First-principles data

At the r2SCAN-L level, zinc-blende SnC (F4̄3m, no. 216) shows a mixing enthalpy (reference states: Sn and C, both in space group Fd3̄m) of 676.1 meV atom⁻¹. At the LDA level, As_Ge in Y₅Ge₃C (P6₃/mcm, no. 193) (substituted fraction x = 1/12) shows a density of states within about 0.4 eV of the Fermi energy of 0.543 states/eV per atom. According to optB86b-vdW, the (110) surface plane of SrSnS₂ (strontium tin sulfide) (Pmn2₁, no. 31) (11.7 Å thin film) has a theoretical bandgap energy of 0.41 eV. According to r2SCAN+rVV10, the (110) surface of Hf3Fe2Cu (P4/mmm) (10.9 Å film) has a density of states within about 0.2 eV of the Fermi energy of 0.676 states/eV per atom. At the HSE06 level, the (110) surface plane of V₃Mo₂Rh intermetallic (P4/mmm, no. 123) (4.3 Å thin film) shows a theoretical bandgap energy of 0.00 eV. At the r²SCAN level, Nb substituting for Mo (site 1 of 2) in WTiMo2S8 (P3m1) (1 in 6) (remark: doubtful: it includes the strain energy of another functional's geometry) shows a ΔE_sub of -0.66 eV. At the HSE06 level, the (100) surface plane of PbB₂Se₄ (I422, no. 97) (7.4 Å thin film) shows a theoretical bandgap energy of 2.35 eV. At the PBEsol level, Hf₈FeCoZn₂ intermetallic (I4/mmm, no. 139) shows a net magnetic moment μ of 0.08 Bohr magnetons per atom.